First-principles data

- In3AlN4 in R3m, neutral N vacancy (site 3 of 4), 32-atom cell: GGA-PBE (remark: doubtful: the result may have an error that comes from the set-up or the analysis) mean outward shift of the defect site's first shell of neighbours 0.153 Å
- In3Al2P4Sb in P1, #1, neutral point defect V_P (site 3 of 4), 30-atom simulation cell: GGA-PBEsol mean outward shift of the defect site's first shell of neighbours -0.303 Å, largest shift of a host atom 1.398 Å
- Zn2SeTe in P-4m2, #115, neutral point defect V_Te, 32-atom simulation cell: GGA-PBEsol mean outward shift of the defect site's first shell of neighbours -0.154 Å, largest shift of a host atom 0.826 Å
- HfVH4 in R-3m, #166, neutral point defect v_V, 24-atom simulation cell: GGA-PBE mean outward shift of the defect site's first shell of neighbours 0.048 Å, largest shift of a host atom 0.076 Å
- InAl5As6 in P1, neutral As vacancy (site 6 of 6), 24-atom cell: r²SCAN mean outward shift of the defect site's first shell of neighbours -0.114 Å, largest shift of a host atom 0.689 Å
- SnGe9Si2 in P3m1, neutral Sn-on-Si antisite (site 1 of 2), 36-atom cell: GGA-PBEsol mean outward shift of the defect site's first shell of neighbours 0.175 Å, largest shift of a host atom 0.181 Å
- NbWSe3Te in P3m1, neutral Se vacancy (site 1 of 3), 24-atom cell: rev-vdW-DF2 mean outward shift of the defect site's first shell of neighbours 0.187 Å, largest shift of a host atom 0.402 Å
- In2GaAlS6 in R3, #146, neutral point defect Al_In (site 2 of 2), 30-atom simulation cell: GGA-PBEsol mean outward shift of the defect site's first shell of neighbours -0.139 Å, largest shift of a host atom 0.178 Å
- ThIr2Si2 in P4/nmm, neutral Ir vacancy (4-fold site), 30-atom cell: r²SCAN mean outward shift of the defect site's first shell of neighbours -0.035 Å, largest shift of a host atom 0.080 Å
- In2AlNSb2 in P3m1, neutral Al vacancy, 24-atom cell: GGA-PBEsol mean outward shift of the defect site's first shell of neighbours 0.043 Å, largest shift of a host atom 0.428 Å
- AgBiS2 (silver bismuth sulphide) in R-3m, #166, neutral point defect Bi_Ag, 28-atom simulation cell: GGA-PBE mean outward shift of the defect site's first shell of neighbours 0.030 Å, largest shift of a host atom 0.095 Å
- FePO3 in R3m, #160, neutral point defect V_P, 40-atom simulation cell: GGA-PBEsol mean outward shift of the defect site's first shell of neighbours 0.188 Å, largest shift of a host atom 0.566 Å
- Sn3PtS7Se in R3m, neutral S vacancy (site 3 of 3), 24-atom cell: r²SCAN mean outward shift of the defect site's first shell of neighbours 0.063 Å, largest shift of a host atom 0.611 Å
- Si2CGe in P3m1, #156, neutral point defect V_Ge, biaxially strained by +2% in the (0001) plane (ordered-cell indices), supercell of 36 atoms: GGA-PBEsol mean outward shift of the defect site's first shell of neighbours 0.237 Å, largest shift of a host atom 0.454 Å
- cubic strontium dichloride, neutral point defect V_Sr, 24-atom simulation cell: r²SCAN mean outward shift of the defect site's first shell of neighbours 0.085 Å, largest shift of a host atom 0.085 Å
- YCo2Ge2 in I4/mmm, #139, neutral point defect V_Y, 25-atom simulation cell: GGA-PBEsol mean outward shift of the defect site's first shell of neighbours -0.002 Å, largest shift of a host atom 0.070 Å
- WVS2Se2 in P3m1, neutral Se vacancy (next to 3 W), 24-atom cell: PBE+D3(BJ) mean outward shift of the defect site's first shell of neighbours -0.059 Å, largest shift of a host atom 0.076 Å
- Mg4HfN4 in P-43m, #215, neutral point defect Hf_Mg (site 1 of 2), 36-atom simulation cell: GGA-PBEsol mean outward shift of the defect site's first shell of neighbours -0.033 Å, largest shift of a host atom 0.112 Å
- AuIn2 in Fm-3m, #225, neutral point defect V_Au, 24-atom simulation cell: GGA-PBEsol mean outward shift of the defect site's first shell of neighbours -0.137 Å, largest shift of a host atom 0.137 Å
- K2Sb4S7 in C2/c, #15, neutral point defect V_S (site 1 of 4), 26-atom simulation cell: r²SCAN mean outward shift of the defect site's first shell of neighbours -0.295 Å, largest shift of a host atom 0.565 Å
- Zn3Ta2O8 in C2/c, neutral O vacancy (site 4 of 4), 26-atom cell: GGA-PBEsol mean outward shift of the defect site's first shell of neighbours -0.149 Å, largest shift of a host atom 0.559 Å
- Mg2ZnS3 in Immm, neutral Zn-on-S antisite (site 2 of 2), 30-atom cell: GGA-PBE mean outward shift of the defect site's first shell of neighbours 0.102 Å, largest shift of a host atom 0.372 Å
- Ca6BiSiN2 in Fm-3m, #225, neutral point defect Bi_Si, 40-atom simulation cell: r²SCAN mean outward shift of the defect site's first shell of neighbours 0.053 Å, largest shift of a host atom 0.053 Å
- CoNiSi4 in P4/mmm, #123, neutral point defect V_Si, 24-atom simulation cell: GGA-PBEsol mean outward shift of the defect site's first shell of neighbours -0.006 Å, largest shift of a host atom 0.048 Å
- Cu2ClBr in P2_13, #198, neutral point defect V_Cu (next to 1 Br, 3 Cl and 1 Cu), 32-atom simulation cell: LDA mean outward shift of the defect site's first shell of neighbours 0.108 Å, largest shift of a host atom 0.257 Å
- CoNi3Si8 in Pmmm, #47, neutral point defect V_Ni (site 2 of 2), 24-atom simulation cell: GGA-PBEsol mean outward shift of the defect site's first shell of neighbours -0.122 Å, largest shift of a host atom 0.144 Å
- thortveitite-type indium pyrosilicate, neutral point defect V_O (site 2 of 3), 33-atom simulation cell: GGA-PBE mean outward shift of the defect site's first shell of neighbours -0.339 Å, largest shift of a host atom 0.340 Å
- HfVS4 in C2/m, neutral S vacancy (next to 2 Hf and 1 V), 36-atom cell: PBE+D3(BJ) mean outward shift of the defect site's first shell of neighbours 0.324 Å, largest shift of a host atom 0.392 Å
- InGa3Al2N6 in Cm, #8, neutral point defect Al_Ga (site 1 of 3), 24-atom simulation cell: GGA-PBE mean outward shift of the defect site's first shell of neighbours -0.053 Å, largest shift of a host atom 0.058 Å
- TiMoCoAl5 in P4/mmm, neutral Al vacancy (next to 8 Al and 4 Mo), 32-atom cell: GGA-PBE mean outward shift of the defect site's first shell of neighbours -0.040 Å, largest shift of a host atom 0.088 Å
- GeSiO4 in P2_1, #4, neutral point defect V_Si, 24-atom simulation cell: GGA-PBEsol mean outward shift of the defect site's first shell of neighbours -0.269 Å, largest shift of a host atom 0.642 Å
- SnGe2Si3N8 in C2, #5, neutral point defect V_Si (site 2 of 2), 28-atom simulation cell: r²SCAN mean outward shift of the defect site's first shell of neighbours 0.123 Å, largest shift of a host atom 0.300 Å